{"compound": "Cs2Ag2ZrS3Se", "space_group": "P1", "system": "neutral O interstitial, 36-atom cell, from the pure elements", "method": "DFT (LDA)", "remark": "doubtful: it includes the strain energy of another functional's geometry", "defect formation energy [eV]": -1.52}
{"compound": "La6BiSb3Te2", "space_group": "P-1, No. 2", "system": "neutral missing tellurium atom, simulation box of 36 atoms", "method": "DFT-HSE06", "density of states within about 0.4 eV of the Fermi level [states/eV per atom]": 0.354}
{"compound": "IrPd3Ni4Si8", "space_group": "Cm, No. 8", "method": "DFT (LDA)", "density of states within about 0.4 eV of the Fermi level [states/eV per atom]": 0.300}
{"compound": "LiMgBN2 (100)", "space_group": "I-4m2, No. 119", "system": "3.8 Å thin film", "method": "DFT-HSE06", "calculated smallest direct gap [eV]": 3.798}
{"compound": "Co3AgCu3 (11-20)", "space_group": "R3m, No. 160", "system": "6.4 Å thin film", "method": "DFT-PBEsol", "density of states within about 0.2 eV of the Fermi level [states/eV per atom]": 0.732, "largest spin moment on one atom [μB]": 1.860}
{"compound": "LaCuO3 (110)", "space_group": "Pbcm, No. 57", "system": "7.6 Å thin film", "method": "DFT-PBEsol", "ionization potential [eV]": 4.23}
{"compound": "ordered Sn0.5Si1.5GeC", "space_group": "Fmm2, No. 42", "system": "neutral silicon self-interstitial, 32-atom supercell, referenced to the pure elements", "method": "DFT-HSE06", "remark": "doubtful: it includes the strain energy of another functional's geometry", "defect formation energy [eV]": 1.91}
{"compound": "La5Ru2Au", "space_group": "Fmmm, No. 69", "system": "neutral antisite gold on the ruthenium sublattice, simulation box of 32 atoms", "method": "v2-sregTM", "density of states within about 0.4 eV of the Fermi level [states/eV per atom]": 1.006}